Computed values

Tl3InGa2I6 in #12 by r2SCAN+rVV10 => size of the Ga NMR quadrupolar coupling CQ 1.93 MHz, position of the highest-frequency peak in the gallium NQR spectrum 1.03 MHz
CoH10As4O16 in #2 by r2SCAN+U+rVV10 => density-of-states mass of conduction electrons 0.50 m_e, effective density of states in the conduction band at 300 K 8.8e+18 per cm³, gap to the next-higher conduction band in the same spin channel 0.46 eV, mdh* 19 m_e, 300 K effective density of valence-band states NV 2.1e+21 per cm³, E(VB) − E(VB−1) in the spin channel of the valence-band maximum 0.15 eV
MnPd7P2 in #139 by DFT (r2SCAN) => Mn 3d electron count per atom (filled states) 5.4, occupied Mn 3d band centre relative to EF -3.09 eV, Pd 4d electron count per atom (filled states) 9.2, occupied Pd 4d band centre relative to EF -3.43 eV, P 3p electron count per atom (filled states) 3.5, occupied P 3p band centre relative to EF -5.53 eV
CsFeRuAs2 in #119 by DFT (r2SCAN) => dNN(Fe–As) 2.42 angstrom, dNN(Ru–As) 2.42 angstrom, dNN(Cs–As) 3.66 angstrom
CrVSe4 in P-6m2 by r2SCAN+rVV10 => size of the V NMR quadrupolar coupling CQ 6.86 MHz, position of the highest-frequency peak in the vanadium NQR spectrum 1.47 MHz
Rb2CaH2Cl2 in #139 by r2SCAN+rVV10 => calculated band gap 4.24 eV
TiTeSe in P21/m by r2SCAN+rVV10 => Fermi-level DOS including spin-orbit effects 0.31 per eV per atom
Ca3Fe5Sn3O16 in #6 by r2SCAN+U => dNN(Fe–O) 1.97 angstrom, dNN(Sn–O) 2.02 angstrom, dNN(Ca–O) 2.35 angstrom
W2Rh3B5 in #44 by DFT (r2SCAN) => stiffness coefficient c44 160 GPa, stiffness coefficient c55 146 GPa, stiffness coefficient c66 162 GPa
MoRu6Al5 in #71 by DFT (r2SCAN) => reflectivity (450 nm) 52 %, reflectivity (550 nm) 50 %, reflectivity (633 nm) 46 %, reflectivity (650 nm) 46 %
ordered TiFeCoIn0.5Al0.5 in #115 by DFT (r2SCAN) => Drude plasma frequency 2.08 eV, square root of the mean-square Fermi velocity 2.65 ×10⁵ m/s, ρ0λ product 34.6 ×10⁻¹⁶ Ω m², min. plasma freq. 1.25 eV, maximum Drude plasma frequency 2.39 eV, ρλ product along the best axis 26.8 ×10⁻¹⁶ Ω m²
Mn3NiIr12 in #123, Mössbauer hyperfine parameters of 193Ir by DFT (r2SCAN) => average isomer shift relative to Ir metal 0.43 mm/s
LiCe(BH4)3Cl in #217 by DFT (r2SCAN) => energy above hull (E_hull) 27 meV per atom, cohesion energy 3.46 eV per atom, mass per unit volume 1.87 g/cm3
Ca7Rh2Au2 in #44 by DFT (r2SCAN) => Fermi-level DOS including spin-orbit effects 0.40 per eV per atom
LaMg6Ge2 in #123 by DFT (r2SCAN) => Drude plasma frequency 3.76 eV, square root of the mean-square Fermi velocity 6.32 ×10⁵ m/s, ρ0λ product 24.2 ×10⁻¹⁶ Ω m², min. plasma freq. 3.63 eV, maximum Drude plasma frequency 4.01 eV, ρλ product along the best axis 21.2 ×10⁻¹⁶ Ω m²
GdSc(BO3)2 in R-3 by DFT (r2SCAN) => atomic volume 11.2 Å³ per atom
Cu2TcI6 in R-3 by r2SCAN+rVV10 => energy above hull (E_hull) 27 meV per atom, cohesion energy 2.81 eV per atom, mass per unit volume 5.74 g/cm3, SOC-corrected formation energy -0.172 eV per atom
C10H8O2 in #2 by r2SCAN+rVV10 => VB1–VB2 splitting 0.01 eV
V2Pd8Au in C2/m by DFT (r2SCAN) => ρλ product along the least favorable axis 23.0 ×10⁻¹⁶ Ω m²
TiMnRu2 in P4/mmm by DFT (r2SCAN) => ε2 at 0.5 eV excluding the intraband (Drude) term 59, ε2 at 0.75 eV excluding the intraband (Drude) term 35, ε2 at 1 eV excluding the intraband (Drude) term 26, ε2 at 1.25 eV excluding the intraband (Drude) term 28, ε2 at 1.5 eV excluding the intraband (Drude) term 24, ε2 at 2 eV excluding the intraband (Drude) term 30
PdPt5Zn6 in #10 by DFT (r2SCAN) => Fermi-level DOS including spin-orbit effects 0.19 per eV per atom
Sr3Ni4Sn4 in #71 by DFT (r2SCAN) => dNN(Ni–Sn) 2.52 angstrom, dNN(Sr–Ni) 3.29 angstrom
tetragonal AgO by DFT (r2SCAN) => B/G ratio 3.63, P-wave velocity VP 3.84 km/s, transverse speed of sound 1.72 km/s, vm 1.95 km/s, Debye temp. 244 K, minimal lattice thermal conductivity (k_min) 0.72 W/m·K
Ir6Al2B in #225 by DFT (r2SCAN) => mean Ir Bader volume 17.9 Å3, mean Al Bader volume 5.1 Å3, mean B Bader volume 4.5 Å3
ReIr in #187 by DFT (r2SCAN) => density of electronic states at εF 0.64 per eV per atom
SrTa2O6 in #12 by DFT (r2SCAN) => VB1–VB2 splitting 0.13 eV
CaY4Te5 in #87 by r2SCAN+rVV10 => λ_dip (reflectance) 510 nm, R_min at the reflectivity dip 9 %
FeAlW2O8 in #2 by r2SCAN+U => CBM effective mass 28.00 m_e
Cs3SbS4·H2O in #14 by r2SCAN+rVV10 shifted to the HSE06 gap => long-wavelength limit of the optical refractive index n∞ 1.93, optical dielectric constant 3.72, n at 589 nm 2.00, birefringence in the long-wavelength limit 0.021, birefringence at a wavelength of 589 nm 0.024, reciprocal dispersive power 18
SrNiPdSb2 in #129 by DFT (r2SCAN) => real part of the relative permittivity at 633 nm -2.8, optical dielectric constant (imaginary part, 633 nm) 7.3
Fe2NiCuN in #123 by DFT (r2SCAN) => Fe-3d N(EF) per eV per Fe atom 0.87, Ni-3d N(EF) per eV per Ni atom 0.72, Cu-3d N(EF) per eV per Cu atom 0.22, N-2p N(EF) per eV per N atom 0.13
Ce4Mn4O11 in #6 by hybrid DFT (HSE06) => calculated band gap 1.83 eV